Computed values

Mo₅Ta₄Ti (P4/mmm, no. 123); r2SCAN+D3(BJ)-ATM; N(E) within ~0.2 eV of E_F: 0.895 states/eV per atom
CuNiY (Pmma, no. 51), neutral vacancy on the Ni sublattice (VNi), 24-atom simulation cell; PBEsol; average displacement of first-nearest-neighbor atoms away from the defect site: -0.085 Å; largest atomic shift in the host crystal: 0.090 Å
zinc-blende BePo (F-43m), neutral Be vacancy, 32-atom cell, Be-rich; PET-MAD-S 1.6 (machine-learned potential); formation enthalpy: 1.11 eV
Zn₂CdSTe₂ (010) surface (Imm2, no. 44), film 12.8 angstroms in thickness; HSE06; EA: 3.73 eV
Ag₂CaSiSe₄ (I222, no. 23); SevenNet-0 (machine-learned potential); wavenumber of the lowest-lying optical phonon at the Brillouin zone centre (negative if imaginary): 33.89 1/cm
W2Mo3S2Se8, sheet; WC; ionization energy: 5.41 eV
Ca₃SiO (Imma, no. 74), C incorporated on the Si sublattice (CSi), sublattice concentration 1/6; MS0 (remark: doubtful: it includes the strain energy of another functional's geometry); substitution energy: 3.45 eV
WNb₂Si₂ (100) surface (P4/mbm, no. 127), film 9.8 angstroms in thickness; WC; work function Φ: 4.15 eV
Ni₂IrLa (R3m, no. 160); PBEsol; N(E) within ~0.4 eV of E_F: 0.855 states/eV per atom
Y2NiZn (P4/mmm), (110) surface, 12.1 Å film; HSE06; calculated electronic band gap: 0.00 eV
CuAgCo₂ (112̄0) surface (R3̄m, no. 166), film 3.9 angstroms in thickness; PBEsol; total magnetic moment per atom: 0.91 μB/atom
ordered Pb₂CdSe₂.₅Te₀.₅ (101̄0) surface (P3̄m1, no. 164), film 7.4 angstroms in thickness; HSE06; calculated electronic band gap: 1.33 eV